First-principles data

We ran r²SCAN on calcium metagermanate in P-1 and found that its shear modulus G is 36 GPa and its Young's modulus is 93 GPa. When CaGeO3 (perovskite, Pnma) is measured, the shear modulus is 109 GPa (isotropic aggregate value).

When BiZrO4 (bismuth zirconium oxide) in P-1 is calculated with r²SCAN, the lattice thermal conductivity along the a axis at 300 K from the Boltzmann transport equation with r2SCAN is 2.49 W/mK, the BTE-calculated b-direction phonon thermal conductivity κ_ph at 300 K in r2SCAN is 2.34 W/mK, the c-axis lattice thermal conductivity at 300 K from the Boltzmann transport equation with r2SCAN is 2.20 W/mK, the r2SCAN BTE mean free path Λ_50 at 50% thermal conductivity accumulation at 300 K is 22.3 nm, the isotopically pure average lattice thermal conductivity at 300 K (r2SCAN, BTE) is 2.35 W/mK and the four-phonon contribution to the total scattering rate of heat-carrying phonons at 300 K (BTE, r2SCAN) is 7.5 %.

When Ba2Cu2O5 (barium copper oxide) in Pna2_1 is calculated with r2SCAN+U, the 4-phonon to total scattering rate ratio τ_4ph⁻¹/τ_tot⁻¹ for heat-carrying modes (phonon BTE, r2SCAN+U, 300 K) is 6.7 %.

When intermetallic LaAu3In4 in P4/mmm (wavelength: 300, thickness: 10) is calculated with GGA-PBEsol, the minimum plasma frequency over polarization directions is 3.72 eV, the ratio of the second-largest to the largest principal plasma energy is 1, the optical reflectance for 300 nm light is 49 %, the LSPR quality factor −ε′/ε″ (λ = 300 nm) is 0.54, the CIE 1976 lightness (L*) is 83 and the CIELAB a* is 0.00.

We ran r²SCAN on Ti4CNS2 in P-3m1 and found that its magnetization M is 0.00 Bohr magnetons per atom.

We ran PBEsol+U+V (U and V by linear response) on SnV3O9 (tin vanadium oxide) in Cc (element: V) and found that its maximum local magnetic moment (PBEsol+U+V) is 0.68 Bohr magnetons.

When intermetallic AcNiZn2 in Pnma is calculated with r²SCAN, the volume per atom is 20.7 Å³/atom.

When RbLaSe4 (rubidium lanthanum selenide) in P4/nbm is calculated with HSE, the volume per atom is 30.5 Å³/atom.

When Ca3Sn2O7 in Cmc21 is calculated with HSE, the calculated minimum vertical gap between the valence and conduction bands is 4.48 eV and the calculated E_gap with SO coupling is 4.45 eV.

When Sc2In4O9 (scandium indium oxide) in P-3c1 is calculated with r²SCAN, the electronic part of the relative permittivity (ε_el) is 4.33, the frequency of the softest optical mode at the Brillouin-zone center is 76 1/cm, the highest phonon frequency at Γ with the non-analytical term correction is 650 1/cm, the wavenumber of the lowest infrared-active vibration is 221 1/cm and the static birefringence Δn(0) is 0.318.

When alpha-calcium pentafluoroaluminate in C2/c is calculated with r2SCAN+rVV10, the calculated band gap E_g is 8.16 eV.

We ran r²SCAN on the (121) surface plane of Sr2MnSbO6 in I4/m (remark: may be polar) and found that its surface energy per unit area is 1.31 J/m2.

When wurtzite-stannite copper cadmium germanium sulfide is calculated with r²SCAN, the crystallographic density D_x is 4.62 g/cm^3, the E_hull (compound itself excluded from the hull) is -4 meV/atom and the atomization energy per atom is 3.59 eV/atom. In the lab, it shows a density of 4.6067 g/cm³ (orthorhombic, X-ray density).

We ran r²SCAN on GaSi3C3N in Pm and found that its volume per atom is 10.5 Å³/atom.

We ran r²SCAN on Sm2MgPtO6 (samarium magnesium platinum oxide) in P2_1/c and found that its bulk elastic modulus is 176 GPa.

We ran r2SCAN+rVV10 on ordered Mg0.5Zn0.5S in Pna2_1 and found that its frequency of the softest optical mode at the Brillouin-zone center is 73 1/cm, its highest phonon frequency at Γ with the non-analytical term correction is 412 1/cm and its average frequency of the IR-active modes is 304 1/cm.

We ran r2SCAN+rVV10 on Ca3NF3 in Pm-3m and found that its bulk elastic modulus is 84 GPa.

When the (103) surface plane of NdCuOTe in P4/nmm is calculated with r2SCAN+rVV10, the surface energy per unit area is 0.86 J/m2.

We ran r2SCAN+rVV10 on the (312) surface plane of ordered Mg0.2Hg0.8Te in I-4 and found that its surface energy per unit area is 0.30 J/m2.

When the (40-3) surface plane of Ta12MoO33 (tantalum molybdenum oxide) in C2 is calculated with r2SCAN+rVV10 (remark: may be polar), the surface energy per unit area is 1.50 J/m2.

When M'-type yttrium orthotantalate is calculated with HSE, the magnetization M is 0.00 Bohr magnetons per atom.

We ran r2SCAN+U on ZnCo3Fe8O16 (zinc cobalt iron oxide) in P-4m2 and found that its volume per atom is 10.8 Å³/atom.

We ran an independent-particle absorption spectrum (r2SCAN, shifted to HSE06's gap) on Sc6NpO12 (scandium neptunium oxide) in R-3 and found that its calculated blueshift of the optical absorption onset from the electronic band gap is 0.72 eV.

We ran r2SCAN+rVV10 on azoimide in Cc and found that its crystallographic density D_x is 1.56 g/cm^3, its E_hull (compound itself excluded from the hull) is 549 meV/atom and its atomization energy per atom is 3.79 eV/atom.